Simulation summary

Crystal & Symmetry & Theory & Result \\
\hline
CaCoSi & P4/nmm, tetragonal & PBEsol & twice the first moment of the Eliashberg function α²F(ω) 212 meV²; logarithmic average phonon frequency ω$_{log}$ 16.8 meV \\
Sr$_4$NiPdCu$_2$ & Pm, monoclinic & r2SCAN & twice the first moment of the Eliashberg function α²F(ω) 28 meV²; logarithmic average phonon frequency ω$_{log}$ in r2SCAN 10.3 meV \\